First-principles data

At the rev-vdW-DF2//r2SCAN+rVV10 level, the reaction 1/2 H2(g) → H(surface) on bare InP(110) following hydrogen adsorption, 1.4 × 10¹⁴ cm⁻² H added (1.47 nm² surface cell) (remark: r2SCAN+rVV10 missed its lab check on metals) shows a mean reaction energy between zero coverage and this coverage of -0.22 eV.
According to RPBE//r2SCAN+rVV10, the reaction H(g) → H(surface) on clean Ir(100) surface after uptake of 3.4 H atoms/nm² (1.18 nm² surface cell) (remark: r2SCAN+rVV10 missed its lab check) has a mean reaction energy between zero coverage and this coverage of -2.81 eV.
At the HSE06//r2SCAN+rVV10 level, the reaction O(surface) + 2 HCl(g) → 2 Cl(surface) + H2O(g) on surface obtained from bare rutile TiO$_2$(110) by removing 2.6 O per nm² and incorporating 2 Cl for every O lost (1.15 nm² surface cell) (remark: not checked against measurements; a rebuilt layer, which a real surface needn't reach; sensitive to the slab's thickness) shows a mean reaction energy between zero coverage and this coverage of -0.74 eV and a mean differential reaction energy over the coverage step from 1.7 per nm² to this coverage of -0.32 eV.
At the r2SCAN+rVV10 level, the reaction NH2(surface) + 1/2 F2(g) → F(surface) + 1/2 N2(g) + H2(g) on NH$_2$/NH-bearing a-Si$_3$N$_4$ in a rearranged geometry after 2.6 NH$_2$ → F substitutions per nm² (1.16 nm² surface cell) (remark: not checked against measurements; its edge-sharing tetrahedra may be unusually reactive; one patch of a glass that a learned potential made) shows a mean reaction energy between zero coverage and this coverage of -2.81 eV.
At the HSE06//r2SCAN+rVV10 level, the reaction Br(g) → Br(surface) on initially bare Ge(100), with buckled dimers (p(2×2)), after adsorbing 9.4 Br per nm² (1.28 nm² cell) (remark: r2SCAN+rVV10 missed its lab check on metals; a rebuilt layer, which a real surface needn't reach) shows a mean reaction energy between zero coverage and this coverage of -2.47 eV.
At the RPBE//r2SCAN+rVV10 level, the reaction HBr(g) → HBr(surface, split or whole) on HBr/m-ZrO$_2$($\bar{1}$11) at a coverage of 0.8 HBr per nm², starting from the clean surface (1.33 nm² surface cell) (remark: not checked against measurements) shows a mean reaction energy between zero coverage and this coverage of -1.23 eV.
At the RPBE//r2SCAN+rVV10 level, the reaction Cl(g) → Cl(surface) on bare NiAl(110) following chlorine adsorption, 17.3 × 10¹⁴ cm⁻² Cl added (0.92 nm² surface cell) (remark: r2SCAN+rVV10 missed its lab check; a rebuilt layer, which a real surface needn't reach) shows a mean reaction energy between zero coverage and this coverage of -2.70 eV.
According to rev-vdW-DF2//r2SCAN+rVV10, the reaction H2O(g) → O(surface) + H2(g) on initially bare diamond(100), with symmetric dimers (2×1), after adsorbing 1.0 O per nm² (1.01 nm² cell) (remark: r2SCAN+rVV10 missed its lab check on metals; r2SCAN+rVV10's magnetism here may be an artefact) has a mean reaction energy between zero coverage and this coverage of 0.22 eV.
According to r2SCAN+rVV10, the reaction O(surface) + 2 HF(g) → 2 F(surface) + H2O(g) on amorphous HfO$_2$ with 10.0 oxygen atoms per nm² of its clean surface exchanged for fluorine at 2 F per O (1.20 nm² surface cell) (remark: not checked against measurements; a rebuilt layer, which a real surface needn't reach; one patch of a glass that a learned potential made; the slab may be too thin) has a mean reaction energy between zero coverage and this coverage of -1.81 eV and a mean differential reaction energy over the coverage step from 7.5 per nm² to this coverage of -1.38 eV.
At the HSE06//r2SCAN+rVV10 level, the reaction 1/2 Br2(g) → Br(surface) on Br-covered Si(100) at 8.5 Br atoms/nm², starting from the clean p(2×2) buckled-dimer surface (1.18 nm² surface cell) (remark: r2SCAN+rVV10 missed its lab check on metals; a rebuilt layer, which a real surface needn't reach) shows a mean reaction energy between zero coverage and this coverage of -1.77 eV and a mean differential reaction energy over the coverage step from 6.8 per nm² to this coverage of 0.15 eV.
At the rev-vdW-DF2//r2SCAN+rVV10 level, the reaction HCl(g) → HCl(surface, split or whole) on restructured a-SiO$_2$ terminated by free OH after adsorption of 5.5 HCl molecules per nm² (1.45 nm² surface cell) (remark: not checked against measurements; a rebuilt layer, which a real surface needn't reach; its edge-sharing tetrahedra may be unusually reactive; one patch of a glass that a learned potential made) shows a mean reaction energy between zero coverage and this coverage of -0.72 eV and a mean differential reaction energy over the coverage step from 4.1 per nm² to this coverage of -0.45 eV.
According to RPBE//r2SCAN+rVV10, the reaction 1/2 Br2(g) → Br(surface) on clean Ag(100) surface after uptake of 0.8 Br atoms/nm² (1.33 nm² surface cell) (remark: r2SCAN+rVV10 missed its lab check) has a mean reaction energy between zero coverage and this coverage of -1.29 eV.